DFT results

[r2SCAN] vanadium iron carbide VFe5C2 in P21, No. 4 (remark: doubtful): mean distance from V to its 2 nearest neighbours = 2.071 Å, mean distance from Fe to its 2 nearest neighbours = 2.044 Å